Simulation summary

| formula | space group | system | theory | cell spin magnetic moment [μB] | largest local magnetic moment (spin contribution) [μB] |
|---|---|---|---|---|---|
| rhombohedral ScLu<sub>2</sub>YO<sub>6</sub> | R3 | neutral point defect V<sub>Lu</sub> (site 1 of 2), 30 atoms/cell | GGA-PBEsol | 3 | 0.620 |